Computed values

crystal & space group & system & functional & result \\
\hline
Sr2MgWO6 & Fm-3m & +3.6% biaxial strain in the (001) plane & PET-MAD-S 1.6 (machine-learned potential) & E_strain 25.36 meV atom⁻¹; half-trace of the in-plane stress tensor (compression negative) 8.523 GPa \\
ZnTe (zinc telluride) & - & -1% isotropic strain within the (110) plane & bond-order (force field) & E_strain 1.583 meV atom⁻¹; half-trace of the in-plane stress tensor (compression negative) -0.923 GPa \\
In2Te3 & Imm2 & +3% uniaxial strain along [001] & DFT (PBE) & E_strain 1.764 meV atom⁻¹; uniaxial stress (tension positive) 0.495 GPa \\
Ca2KRbF6 & Fm-3m & +3% uniaxial deformation along [001] & PET-OMat-S (machine-learned potential) & E_strain 4.337 meV atom⁻¹; uniaxial stress (tension positive) 2.436 GPa \\
Sc3HfN4 & Pm-3m & uniaxial [001] strain of +3%, laterally clamped & MACE-MPA-0 (machine-learned potential) & E_strain 12.55 meV atom⁻¹; uniaxial stress (tension positive) 11.05 GPa \\
Al4Ga2PAs5 & P3m1 & shear strain of +3.6% between the [0001] and [1-100] directions & GFN1-xTB (tight binding) & E_strain 2.171 meV atom⁻¹; shear stress σs 0.861 GPa \\
ZrGeSi2O8 & C2/m & +1.6% biaxial strain in the (001) plane & PET-OMAD-S (machine-learned potential) & E_strain 5.815 meV atom⁻¹; half-trace of the in-plane stress tensor (compression negative) 6.166 GPa \\
α-tin(II) oxide & P4/nmm & +1.2% isotropic strain within the (001) plane & optB88-vdW & E_strain 2.337 meV atom⁻¹; half-trace of the in-plane stress tensor (compression negative) 1.651 GPa \\
Zn3Mg2S5 & R3m & +1.5% isotropic strain within the (0001) plane & PET-MAD-S 1.6+D3(BJ) (machine-learned potential) & E_strain 3.542 meV atom⁻¹; half-trace of the in-plane stress tensor (compression negative) 1.861 GPa \\
willemite-II trisilicon tetranitride & I-43d & +2% isotropic strain within the (001) plane & PET-OMAD-S (machine-learned potential) & E_strain 8.520 meV atom⁻¹; half-trace of the in-plane stress tensor (compression negative) 6.937 GPa \\
SrPbTi2O6 & Pmm2 & -0.75% biaxial strain in the (010) plane & CHGNet 0.3.0 (machine-learned potential) & E_strain 0.663 meV atom⁻¹; half-trace of the in-plane stress tensor (compression negative) -1.100 GPa \\
Sn2Si5Ge & P3m1 & uniaxial [11-20] strain of +1%, laterally clamped & GFN1-xTB (tight binding) & E_strain 0.723 meV atom⁻¹; uniaxial stress (tension positive) 0.972 GPa \\